Calculated properties

| crystal | symmetry | theory | result |
|---|---|---|---|
| Y3Ga9Al2 | Immm | r²SCAN | elastic modulus c44 44.6 GPa; elastic modulus c55 51.3 GPa; elastic modulus c66 49.6 GPa |
| CaBiAuSe3 | P21/m | r²SCAN+rVV10 | elastic modulus c46 -4.4 GPa |
| Sc2HfIr2 | P-3m1 | r²SCAN | elastic modulus c11 225 GPa; elastic modulus c12 110 GPa; elastic modulus c13 113 GPa; elastic modulus c33 176 GPa; elastic modulus c44 71.3 GPa; elastic modulus c14 -18.2 GPa |
| La5In2Si | Pbam | r²SCAN | elastic modulus c11 52.7 GPa; elastic modulus c12 21.2 GPa; elastic modulus c13 39.1 GPa; elastic modulus c22 80.8 GPa; elastic modulus c23 34.5 GPa; elastic modulus c33 94.6 GPa |
| Ba4As2O | I4mm | r²SCAN+rVV10 | elastic modulus c11 75.3 GPa; elastic modulus c12 24.6 GPa; elastic modulus c13 27.6 GPa; elastic modulus c33 68.2 GPa; elastic modulus c44 17.1 GPa; elastic modulus c66 23.5 GPa |
| ScNi2B4 | Immm | r²SCAN | elastic modulus c11 486 GPa; elastic modulus c12 102 GPa; elastic modulus c13 99.2 GPa; elastic modulus c22 363 GPa; elastic modulus c23 118 GPa; elastic modulus c33 528 GPa |
| DyIrGe | Pnma | r²SCAN | elastic modulus c44 91.6 GPa; elastic modulus c55 72.4 GPa; elastic modulus c66 74.7 GPa |
| CuMnSb2Se5 | Cmc21 | r²SCAN+rVV10 | elastic modulus c11 76.0 GPa; elastic modulus c12 19.6 GPa; elastic modulus c13 34.5 GPa; elastic modulus c22 28.6 GPa; elastic modulus c23 15.1 GPa; elastic modulus c33 49.7 GPa |
| Ta2NbSe6 | C2/m | r²SCAN+rVV10 | elastic modulus c46 21.0 GPa |
| Sc4Mg3Ru | P4/mmm | r²SCAN | elastic modulus c11 140 GPa; elastic modulus c12 19.3 GPa; elastic modulus c13 47.7 GPa; elastic modulus c33 67.1 GPa; elastic modulus c44 55.9 GPa; elastic modulus c66 21.9 GPa |
| SrMg2RhZn | P4/mmm | r²SCAN | elastic modulus c11 114 GPa; elastic modulus c12 14.1 GPa; elastic modulus c13 23.8 GPa; elastic modulus c33 129 GPa; elastic modulus c44 9.2 GPa; elastic modulus c66 3.8 GPa |
| clinopyroxene CaZnGe2O6 | C2/c | r²SCAN | elastic modulus c44 58.3 GPa; elastic modulus c55 39.4 GPa; elastic modulus c66 49.1 GPa; elastic modulus c15 20.4 GPa; elastic modulus c25 10.5 GPa; elastic modulus c35 8.4 GPa |
| Mg2GaPN4 | Pmn21 | r²SCAN | elastic modulus c44 103 GPa; elastic modulus c55 82.3 GPa; elastic modulus c66 55.0 GPa |
| YPd5Ga | P4/mmm | r²SCAN | elastic modulus c11 189 GPa; elastic modulus c12 117 GPa; elastic modulus c13 114 GPa; elastic modulus c33 191 GPa; elastic modulus c44 53.9 GPa; elastic modulus c66 67.0 GPa |
| NiTi2O5 | C2/c | r²SCAN+U | elastic modulus c46 6.2 GPa |
| La8Au2Si | C2/m | r²SCAN | elastic modulus c11 58.1 GPa; elastic modulus c12 17.4 GPa; elastic modulus c13 25.3 GPa; elastic modulus c22 59.1 GPa; elastic modulus c23 32.8 GPa; elastic modulus c33 56.1 GPa |
| Sm2Mo2O7 | I41/a | r²SCAN+U | elastic modulus c16 -0.1 GPa |
| SrPt2Cu3 | P6/mmm | r²SCAN | elastic modulus c11 165 GPa; elastic modulus c12 83.6 GPa; elastic modulus c13 96.1 GPa; elastic modulus c33 254 GPa; elastic modulus c44 57.9 GPa |
| Pd2AuBi4 | R-3m | r²SCAN+rVV10 | elastic modulus c11 113 GPa; elastic modulus c12 86.5 GPa; elastic modulus c13 74.5 GPa; elastic modulus c33 113 GPa; elastic modulus c44 27.5 GPa; elastic modulus c14 -7.8 GPa |
| ZrV4W | F-43m | r²SCAN | elastic modulus c11 223 GPa; elastic modulus c12 176 GPa; elastic modulus c44 31.3 GPa |
| Ba2LaCu3O6 | P4/mmm | r²SCAN | elastic modulus c11 208 GPa; elastic modulus c12 95.1 GPa; elastic modulus c13 53.7 GPa; elastic modulus c33 130 GPa; elastic modulus c44 27.0 GPa; elastic modulus c66 76.0 GPa |
| YMgRh | Pnma | r²SCAN | elastic modulus c11 131 GPa; elastic modulus c12 73.6 GPa; elastic modulus c13 54.3 GPa; elastic modulus c22 115 GPa; elastic modulus c23 76.4 GPa; elastic modulus c33 124 GPa |
| BaNi3(P2O7)2 | P21/c | r²SCAN+U | elastic modulus c11 160 GPa; elastic modulus c12 57.5 GPa; elastic modulus c13 73.3 GPa; elastic modulus c22 146 GPa; elastic modulus c23 58.9 GPa; elastic modulus c33 211 GPa |
| Ca2LaCu9 | R-3m | r²SCAN | elastic modulus c11 117 GPa; elastic modulus c12 68.2 GPa; elastic modulus c13 64.7 GPa; elastic modulus c33 148 GPa; elastic modulus c44 33.1 GPa; elastic modulus c14 4.9 GPa |